DFT results

| crystal | symmetry | system | method | result |
|---|---|---|---|---|
| ZnCdTe<sub>2</sub> | No. 123 | - | PBEsol | DOS within ~0.2 eV of E<sub>F</sub> 0.476 states/eV per atom; ⟨v<sub>F</sub>⟩ 5.473 10⁵ m/s |
| Pd<sub>4</sub>Se | No. 114 | +1.5% uniaxial strain along [001] | r²SCAN | DOS within ~0.2 eV of E<sub>F</sub> 0.463 states/eV per atom; E<sub>strained</sub> − E<sub>unstrained</sub> 0.837 meV atom⁻¹; uniaxial stress (tension positive) 1.052 GPa |
| Ti4TaN5 | Immm | - | PBEsol | DOS within ~0.2 eV of E<sub>F</sub> 0.427 states/eV per atom |
| CsCl-type AlPt | - | - | PBE | DOS within ~0.2 eV of E<sub>F</sub> 0.335 states/eV per atom; ⟨v<sub>F</sub>⟩ 9.394 10⁵ m/s |